Calculated properties

ZrAgGa (P-6m2) / PET-OMAD-S (machine-learned potential) / bulk modulus: 108 GPa
CaCdGa3 (I-4m2, no. 119) / HSE12 / bulk modulus: 55 GPa
ScPtAs (F-43m, no. 216) / WC / bulk modulus: 129 GPa
CsRb2PF6 (R3) / CAM-B3LYP / bulk modulus: 11 GPa
BaSr2S3 (Immm, no. 71) / PET-OMAD-S (machine-learned potential) / bulk modulus: 40 GPa
Zr6CoIn2 (P-62m, no. 189) / HSE06 / bulk modulus: 107 GPa
ordered SrLuCuSe1.5S1.5 (Cm, no. 8) / PBEsol / bulk modulus: 59 GPa
NbVB8 (C2/m, no. 12) / HSE06 / bulk modulus: 264 GPa
BaAu5Zn (I-4m2, no. 119) / PET-OMat-S (machine-learned potential) / bulk modulus: 86 GPa
ordered NaHgTe0.5Se0.5 (C2/m, no. 12) / PBEsol / bulk modulus: 13 GPa
BaZnSbH (P3m1) / PBEsol / bulk modulus: 47 GPa
Zr3Ta6BC2 (C2/m, no. 12) / r2SCAN / bulk modulus: 179 GPa
Sn6Se5Te (C2/m, no. 12) / PBEsol / bulk modulus: 54 GPa
PbCuAgGeS3Se (P1, no. 1) / HSE06 / bulk modulus: 16 GPa
VFeF6 (R-3, no. 148) / HSE12 / bulk modulus: 24 GPa
Pt2AgB (P-3m1, no. 164) / r2SCAN / bulk modulus: 161 GPa
B7P2Bi3Sb2 (R3m, no. 160) / PET-MAD-S 1.6 (machine-learned potential) / bulk modulus: 101 GPa
TaTe2H (R3m, no. 160) / rVV10 / bulk modulus: 44 GPa
Cs2GaF5 (P4/mmm, no. 123) / PET-MAD-S 1.6 (machine-learned potential) / bulk modulus: 28 GPa
La6Sb2AsTe3 (C2/m) / PBEsol / bulk modulus: 63 GPa
NbPt3 (P6_3/mmc, no. 194) / MACE-MPA-0 (machine-learned potential) / bulk modulus: 265 GPa
Ti2Mo2C3 (I4/mmm, no. 139) / PBEsol / bulk modulus: 264 GPa
Li3WO3F3 (R3) / HSE06 / bulk modulus: 64 GPa
Ti5Ni3 (P4/mmm, no. 123) / PBEsol / bulk modulus: 155 GPa